| crystal | case | theory | remark | result |
|---|---|---|---|---|
| α-quartz SiO2(0001) with 9.7 geminal silanols per nm² | etch step (*O)SiF3 + HF(g) + iPrOH(g) → *OH + CH3(CH(CH3)(OH))(g) + SiF4(g) (HF breaking the last Si-O back bond, with iPrOH as the proton's relay; once the site has reacted with 1 HF), 1.44 nm² cell | transition-state theory on rev-vdW-DF2//r2SCAN+rVV10 | r2SCAN+rVV10 missed its lab check on barriers | lg(k/s⁻¹) at 25 °C, reactant already adsorbed -9.8; lg(k/s⁻¹) at 250 °C, reactant already adsorbed -1.0; lg(k/s⁻¹) at 600 °C, reactant already adsorbed 3.7 |
| gallium nitride | Al substitutional on Ga paired with a Mn substitutional on Ga, charge 0, spin 2, about Cs symmetry, nucleus: Ga with 4 N at 1.94 to 1.95 Å, 3.2 Å from the atom with the most spin, mean of 2 alike | r2SCAN on HSE06 geometries | - | ∫(ρ↑ − ρ↓) dV over the atom's Voronoi cell 0.012 electrons |
| 4H-silicon carbide | Ca substitutional on Si, 4H polytype, charge +1, spin 3/2, on the quasi-cubic site of Si, about Cs symmetry, nucleus: C with 3 Si at 1.83 to 1.85 Å and 1 Ca at 2.24 Å, 3.65 Å from the atom with the most spin, mean of 2 alike | HSE06 hybrid DFT | a state with opposed spins is lower; the ground state is unsure | isotropic HFCC for ¹³C 13.2 MHz; dipolar ¹³C hyperfine coupling constant T (A∥ = a_iso + 2T) 13.9 MHz; ∫(ρ↑ − ρ↓) dV over the atom's Voronoi cell 0.427 electrons; l = 0 projected spin population in the atom's PAW sphere 0.013 electrons; spin-up minus spin-down p occupation in the atom's PAW sphere 0.232 electrons |
| reaction Ni(CH2CHCH2)Cp(g) → Ni(s) + CpH(g) + 1/2 CH2CHCHCH2(g) + 1/2 C2H2(g) | - | RPBE//rev-vdW-DF2 | this method missed its lab check, putting depositions too far uphill | reaction energy (electronic) 0.67 eV; ΔrG at 200 °C, pi = 1 bar for every gas -0.16 eV; ΔrG at 300 °C, pi = 1 bar for every gas -0.32 eV; ΔrG at 400 °C, pi = 1 bar for every gas -0.48 eV |